- RuZrSr2O6 (No. 87), under biaxial strain of +2% in the (001) plane: DFT (LDA) net moment 0.2 μB per atom
- Cr4PbO9 (No. 13): PBE+U energy of formation -1.8 eV per atom